* KAlSbH in R3m, rhombohedral: r²SCAN orientationally averaged electronic relative permittivity εr,∞ 6.072, orientationally averaged refractive index in the long-wavelength limit 2.464, birefringence (ne − no) -0.625